First-principles data

| Formula | Symmetry | System | Method | Remark | Calculated band gap [eV] |
|---|---|---|---|---|---|
| Hf2ZrAl3 | Cmmm | - | HISS | - | 0.00 |
| NaH | P6_3/mmc, no. 194 | - | RS-DDH | - | 4.72 |
| AuSbSe2 | R-3m, no. 166 | using the AuIrSe2 cell parameters | hybrid DFT (HSE06) | - | 0.33 |
| YZnSbO | R-3m, no. 166 | - | hybrid DFT (HSE06) | - | 0.00 |
| SnGeSi2O8 | Cmmm | - | HSEsol | - | 4.57 |
| In4Al2AsSb5 | P3m1, no. 156 | +2% biaxial strain in (0001), no Poisson relaxation | r²SCAN+D3(BJ) | doubtful: so small a gap may close between the k-points | 0.03 |
| TiWCoCu | Pmmm, no. 47 | [001] axis strained uniaxially by +2% | hybrid DFT (HSE06) | - | 0.00 |
| 3R-MoS2 | R3m, no. 160 | at a pressure of 2 GPa | vdW-DF-cx | - | 0.67 |
| In3P2As | P63mc | - | DFT (LDA) | - | 0.23 |
| Co2RhAl | P4/mmm, no. 123 | - | r²SCAN-L | - | 0.00 |
| Hg2Zn3S2Te3 | R3m | - | r²SCANh | - | 0.21 |
| Na2AgTiF7 | Cm, no. 8 | - | DD-RSH-CAM | - | 7.94 |
| HfTiSn2 | P4/mmm, no. 123 | - | hybrid DFT (HSE06) | - | 0.00 |
| Ti2TaRh3 | P4/mmm, no. 123 | - | HSEsol | - | 0.00 |
| InGa4As2Sb3 | Imm2, no. 44 | (001) biaxial strain, ε = +1% | HISS | - | 0.81 |
| In4AlAs4Sb | R3m, no. 160 | under +0.75% shear between [1-100] and [11-20] | GW (G0W0 from r²SCAN) | doubtful: the result may have an error that comes from the set-up or the analysis | 0.52 |